Calculated properties

BiFeV (F-43m, cubic)
functional: DFT (PBEsol)
bulk modulus: 157 GPa

palladium silicide (I4/mmm, tetragonal)
functional: PET-OMat-S (machine-learned potential)
remark: doubtful
bulk modulus: 156 GPa

Pb9Si7 (Cm, monoclinic)
functional: PET-MAD-S 1.6 (machine-learned potential)
bulk modulus: 46 GPa

YTiO3 (Pm-3m)
functional: PET-OMat-S (machine-learned potential)
bulk modulus: 179 GPa
experiment: YTiO3 (GdFeO3-type perovskite, Pnma): bulk modulus 163 GPa (isothermal, from high-pressure compression)

MgSnN2 (P3m1)
functional: SevenNet-l3i5 (machine-learned potential)
bulk modulus: 106 GPa

Ag (Fm-3m)
functional: PET-OMat-S (machine-learned potential)
bulk modulus: 87 GPa
experiment: bulk modulus 101 GPa

Sr2BN2I (R-3m, rhombohedral)
functional: PET-OMAD-S (machine-learned potential)
bulk modulus: 43 GPa

NbO2 (Pa-3), on the lattice of RuO2
functional: DFT (r2SCAN)
bulk modulus: 452 GPa
experiment: unstrained NbO2 (tetragonal, I41/a): bulk modulus 234.55 GPa (298 K, isothermal, Hill average from single-crystal constants, ultrasonic pulse)

AsSb (Cmc2_1, orthorhombic)
functional: DFT (LDA)
bulk modulus: 44 GPa

Y2GaN3 (P3m1, trigonal)
functional: MACE-MPA-0 (machine-learned potential)
bulk modulus: 105 GPa

AlGa2ScO6 (R3, rhombohedral)
functional: DFT (PBE)
bulk modulus: 191 GPa

Sn3C2Ge (P3m1, trigonal)
functional: PET-OMat-S (machine-learned potential)
bulk modulus: 74 GPa

SnGeCO (R3m, rhombohedral)
functional: SevenNet-0 (machine-learned potential)
bulk modulus: 103 GPa

Cs5Cl3Br2 (Immm)
functional: PET-OMat-S (machine-learned potential)
bulk modulus: 12 GPa

Ga5YN6 (Cm, monoclinic)
functional: MACE-MPA-0 (machine-learned potential)
bulk modulus: 132 GPa

Hf4CN2 (Cccm, orthorhombic)
functional: PET-OMat-S (machine-learned potential)
bulk modulus: 217 GPa

zinc-blende gallium(III) phosphide
functional: GFN1-xTB (tight binding)
bulk modulus: 68 GPa
experiment: bulk modulus 89 GPa (cubic)

rock-salt magnesia
functional: DFT (PBEsol)
bulk modulus: 161 GPa
experiment: bulk modulus 163 GPa (periclase, adiabatic)

PdNiCu2Sn4 (P-3m1)
functional: SevenNet-l3i5 (machine-learned potential)
bulk modulus: 85 GPa

SnPbSi (Cm)
functional: DFT (PBE)
bulk modulus: 39 GPa

CuTi (R-3m, rhombohedral)
functional: EAM (force field)
remark: doubtful: it relaxed to a cell whose proportions differ from the given one's by over 8%
bulk modulus: 90 GPa

NiPtPd (P3m1, trigonal)
functional: EAM (force field)
bulk modulus: 213 GPa

SnPbO2Se (P4/mmm, tetragonal)
functional: SevenNet-l3i5 (machine-learned potential)
bulk modulus: 81 GPa

TaSbV2O10 (P4, tetragonal)
functional: SevenNet-l3i5 (machine-learned potential)
remark: doubtful
bulk modulus: 42 GPa

fluorite-type PtSn2 (Fm-3m)
functional: DFT (PBE)
bulk modulus: 92 GPa

WHf3CN3 (P4mm, tetragonal)
functional: PET-OMAD-S (machine-learned potential)
bulk modulus: 269 GPa

Ta2LiKO6 (R3, rhombohedral)
functional: DFT (PBEsol)
bulk modulus: 55 GPa

Zn3Zr (Pm-3m, cubic)
functional: DFT (PBEsol)
bulk modulus: 109 GPa

W3MoGeSi7 (Cm)
functional: PET-MAD-S 1.6 (machine-learned potential)
bulk modulus: 196 GPa

zinc-blende tantalum monocarbide
functional: DFT (PBEsol)
bulk modulus: 238 GPa
experiment: TaC (Fm-3m): bulk modulus 330 GPa (298 K, isothermal)

Al3PAsSb (P3m1, trigonal)
functional: DFT (LDA)
bulk modulus: 70 GPa

SbPbPO6 (P312, trigonal)
functional: MACE-MPA-0 (machine-learned potential)
bulk modulus: 107 GPa